Calculated properties

Compound; Symmetry; Method; Remark; Result; expt.
Hf3O2TiZr2; Imm2, No. 44; DFT (r2SCAN); -; "volumetric mass density 9.907 g/cm³; average nearest-neighbor distance ⟨dNN⟩ 2.224 angstrom; lattice parameter a 4.862 angstrom; b 6.263 angstrom; unit-cell edge length c 8.782 angstrom; average distance d_avg from Ti to the 2 nearest atoms 2.120 angstrom"; -
AuCaCsTe2; Cmme, No. 67; hybrid DFT (HSE06); -; "volumetric mass density 5.019 g/cm³; average nearest-neighbor distance ⟨dNN⟩ 2.946 angstrom; lattice parameter a 7.899 angstrom; b 17.01 angstrom; unit-cell edge length c 6.157 angstrom; mean distance d_avg of the 4 nearest atoms from the Ca site 3.106 angstrom"; -
Al2Cu2SSeTe2; C2, No. 5; DFT (r2SCAN); -; "volumetric mass density 4.833 g/cm³; average nearest-neighbor distance ⟨dNN⟩ 2.391 angstrom; lattice parameter a 12.69 angstrom; b 5.762 angstrom; unit-cell edge length c 5.756 angstrom; lattice angle β of the conventional cell 116.6 °"; -
C5GeSi4; P3m1, No. 156; DFT (r2SCAN); -; "volumetric mass density 3.823 g/cm³; average nearest-neighbor distance ⟨dNN⟩ 1.894 angstrom; lattice parameter a 3.107 angstrom; unit-cell edge length c 12.73 angstrom; mean distance d_avg of the 4 nearest atoms from the Ge site 1.943 angstrom"; -
Nb2Rh3Ti; P4/mmm, No. 123; DFT (r2SCAN); -; "volumetric mass density 9.786 g/cm³; average nearest-neighbor distance ⟨dNN⟩ 2.694 angstrom; lattice parameter a 2.894 angstrom; unit-cell edge length c 10.99 angstrom; mean distance d_avg of the 12 nearest atoms from the Ti site 2.699 angstrom"; -
CdY2Ag; P4/mmm; DFT (r2SCAN); -; "volumetric mass density 6.624 g/cm³; average nearest-neighbor distance ⟨dNN⟩ 3.164 angstrom; lattice parameter a 3.664 angstrom; unit-cell edge length c 7.434 angstrom; mean distance d_avg of the 14 nearest atoms from the Cd site 3.429 angstrom"; -
Mo3TaV4; P4/mmm, No. 123; DFT (r2SCAN); -; "volumetric mass density 9.560 g/cm³; average nearest-neighbor distance ⟨dNN⟩ 2.656 angstrom; lattice parameter a 4.349 angstrom; unit-cell edge length c 6.176 angstrom; mean distance d_avg of the 8 nearest atoms from the Ta site 2.688 angstrom"; -
SrAg4P2; R-3m; DFT (r2SCAN); -; "volumetric mass density 6.939 g/cm³; average nearest-neighbor distance ⟨dNN⟩ 2.693 angstrom; lattice parameter a 4.474 angstrom; unit-cell edge length c 24.07 angstrom; mean first-shell distance at the Ag site 2.820 angstrom"; -
AlBiO3; R-3, No. 148; DFT (r2SCAN); -; "volumetric mass density 6.363 g/cm³; average nearest-neighbor distance ⟨dNN⟩ 1.933 angstrom; lattice parameter a 4.981 angstrom; unit-cell edge length c 20.70 angstrom; mean distance d_avg of the 6 nearest atoms from the Bi site 2.700 angstrom"; AlBiO3 (perovskite, R3c): density 8.201 g/cm³ (from unit-cell volume)
AgSnZr2; I4/mmm, No. 139; DFT (r2SCAN); -; "volumetric mass density 8.136 g/cm³; average nearest-neighbor distance ⟨dNN⟩ 3.060 angstrom; lattice parameter a 4.468 angstrom; unit-cell edge length c 8.362 angstrom; mean distance d_avg of the 12 nearest atoms from the Ag site 3.093 angstrom"; -
Na2TlInBr4; P2/m; DFT (r2SCAN); -; "volumetric mass density 4.534 g/cm³; average nearest-neighbor distance ⟨dNN⟩ 3.083 angstrom; lattice parameter a 7.567 angstrom; b 4.370 angstrom; unit-cell edge length c 7.995 angstrom; lattice angle β of the conventional cell 108.4 °"; -
CO2Ta2W; Amm2, No. 38; DFT (r2SCAN); -; "volumetric mass density 14.64 g/cm³; average nearest-neighbor distance ⟨dNN⟩ 2.205 angstrom; lattice parameter a 3.037 angstrom; b 2.875 angstrom; unit-cell edge length c 15.32 angstrom; mean distance d_avg of the 6 nearest atoms from the O site 2.300 angstrom"; -
ClCs2I3Zn; Immm, No. 71; DFT (r2SCAN); -; "volumetric mass density 4.307 g/cm³; average nearest-neighbor distance ⟨dNN⟩ 3.033 angstrom; lattice parameter a 5.324 angstrom; b 5.803 angstrom; unit-cell edge length c 18.65 angstrom; mean distance d_avg of the 2 nearest atoms from the Zn site 2.662 angstrom"; -
Hf2O8PbZr; I-4, No. 82; DFT (r2SCAN); -; "volumetric mass density 9.334 g/cm³; average nearest-neighbor distance ⟨dNN⟩ 2.075 angstrom; lattice parameter a 5.125 angstrom; unit-cell edge length c 10.61 angstrom"; -
Ag2Cu; Fmmm, No. 69; DFT (r2SCAN); doubtful: the cells may differ in a second way, such as a distortion that only some of them made, so their differences needn't come from the stated change; "volumetric mass density 10.06 g/cm³; average nearest-neighbor distance ⟨dNN⟩ 2.679 angstrom; average distance d_avg from Cu to the 12 nearest atoms 2.742 angstrom"; -
AgCuS4W; I222, No. 23; r²SCAN+rVV10; -; "volumetric mass density 5.105 g/cm³; average nearest-neighbor distance ⟨dNN⟩ 2.285 angstrom; lattice parameter a 5.438 angstrom; b 5.862 angstrom; unit-cell edge length c 9.865 angstrom; average distance d_avg from Cu to the 4 nearest atoms 2.285 angstrom"; -
Ga2Al2AsN3; P3m1; DFT (r2SCAN); -; "volumetric mass density 4.540 g/cm³; average nearest-neighbor distance ⟨dNN⟩ 1.974 angstrom; lattice parameter a 3.074 angstrom; unit-cell edge length c 13.87 angstrom; mean distance d_avg of the 4 nearest atoms from the N site 1.898 angstrom"; -
Na2O4SiSr; I-42m, No. 121; hybrid DFT (HSE06); -; "volumetric mass density 3.565 g/cm³; average nearest-neighbor distance ⟨dNN⟩ 1.919 angstrom; lattice parameter a 5.676 angstrom; unit-cell edge length c 6.526 angstrom; average distance d_avg from Na to the 4 nearest atoms 2.223 angstrom"; -
In2PtRhTi2; P-6m2, No. 187; DFT (PBEsol); -; "volumetric mass density 10.40 g/cm³; average nearest-neighbor distance ⟨dNN⟩ 2.647 angstrom; lattice parameter a 4.599 angstrom; unit-cell edge length c 5.433 angstrom; mean distance d_avg of the 11 nearest atoms from the In site 2.845 angstrom"; -
CuOSc3; Pm-3m, No. 221; DFT (r2SCAN); -; "volumetric mass density 4.411 g/cm³; average nearest-neighbor distance ⟨dNN⟩ 2.340 angstrom; lattice parameter a 4.322 angstrom; mean distance d_avg of the 12 nearest atoms from the Cu site 3.056 angstrom"; -
Au2Pd3V; Cmmm, No. 65; DFT (r2SCAN); not the ground state; "volumetric mass density 13.53 g/cm³; average nearest-neighbor distance ⟨dNN⟩ 2.752 angstrom; lattice parameter a 4.008 angstrom; b 12.10 angstrom; unit-cell edge length c 3.868 angstrom; mean distance d_avg of the 12 nearest atoms from the V site 2.779 angstrom"; -
Al4InP2Sb3; R3m, No. 160; DFT (r2SCAN); -; "volumetric mass density 4.040 g/cm³; average nearest-neighbor distance ⟨dNN⟩ 2.537 angstrom; lattice parameter a 4.212 angstrom; unit-cell edge length c 52.16 angstrom; mean distance d_avg of the 4 nearest atoms from the Sb site 2.655 angstrom"; -
Mg2SiTe2Se2; Fmm2; DFT (r2SCAN); -; "volumetric mass density 3.787 g/cm³; average nearest-neighbor distance ⟨dNN⟩ 2.439 angstrom; lattice parameter a 8.856 angstrom; b 9.192 angstrom; unit-cell edge length c 10.55 angstrom; average distance from Se to the nearest atom 2.291 angstrom"; -
15R-ZnS; R3m; DFT (r2SCAN); -; "volumetric mass density 4.131 g/cm³; average nearest-neighbor distance ⟨dNN⟩ 2.334 angstrom; shortest S–neighbor distance in the first coordination shell 2.332 angstrom; d_max from S to its first coordination shell 2.338 angstrom"; ZnS (wurtzite 2H, P63mc): density 4.09 g/cm³ (X-ray density)
SrCa2Al2As4; C2/m; DFT (r2SCAN); -; "volumetric mass density 3.632 g/cm³; average nearest-neighbor distance ⟨dNN⟩ 2.607 angstrom; lattice parameter a 14.07 angstrom; b 4.148 angstrom; unit-cell edge length c 10.64 angstrom; lattice angle β of the conventional cell 129.9 °"; -
B2CoMn3; Fmm2, No. 42; DFT (r2SCAN); -; "volumetric mass density 7.369 g/cm³; average nearest-neighbor distance ⟨dNN⟩ 2.157 angstrom; lattice parameter a 4.248 angstrom; b 7.184 angstrom; unit-cell edge length c 7.247 angstrom; mean distance d_avg of the 15 nearest atoms from the Co site 2.510 angstrom"; -
SnTe4Zr; I-4, No. 82; DFT (r2SCAN); -; "volumetric mass density 4.949 g/cm³; average nearest-neighbor distance ⟨dNN⟩ 2.768 angstrom; lattice parameter a 6.407 angstrom; unit-cell edge length c 11.77 angstrom; mean distance d_avg of the 4 nearest atoms from the Zr site 2.765 angstrom"; -
Lu2N; R-3m; DFT (r2SCAN); -; "volumetric mass density 10.89 g/cm³; average nearest-neighbor distance ⟨dNN⟩ 2.347 angstrom; lattice parameter a 3.379 angstrom; unit-cell edge length c 16.84 angstrom; mean distance d_avg of the 3 nearest atoms from the Lu site 2.347 angstrom"; -
Ag4Li4S3Se; Cm, No. 8; DFT (r2SCAN); -; "volumetric mass density 4.786 g/cm³; average nearest-neighbor distance ⟨dNN⟩ 2.476 angstrom; lattice parameter a 8.772 angstrom; b 8.176 angstrom; unit-cell edge length c 7.533 angstrom; lattice angle β of the conventional cell 125.4 °"; -
TlInBi2O8; C2/m; DFT (r2SCAN); -; "volumetric mass density 7.539 g/cm³; average nearest-neighbor distance ⟨dNN⟩ 2.024 angstrom; lattice parameter a 9.108 angstrom; b 6.002 angstrom; unit-cell edge length c 6.974 angstrom; lattice angle β of the conventional cell 91.45 °"; -
CdCsLiO2; P3m1, No. 156; DFT (r2SCAN); -; "volumetric mass density 5.572 g/cm³; average nearest-neighbor distance ⟨dNN⟩ 2.336 angstrom; lattice parameter a 3.649 angstrom; unit-cell edge length c 7.347 angstrom; mean distance d_avg of the 9 nearest atoms from the Cs site 3.132 angstrom"; -
Al2O6ScY; R-3, No. 148; DFT (r2SCAN); -; "volumetric mass density 4.020 g/cm³; average nearest-neighbor distance ⟨dNN⟩ 1.924 angstrom; lattice parameter a 5.214 angstrom; unit-cell edge length c 14.94 angstrom; average distance d_avg from Sc to the 6 nearest atoms 2.122 angstrom; average distance d_avg from Al to the 6 nearest atoms 1.966 angstrom"; -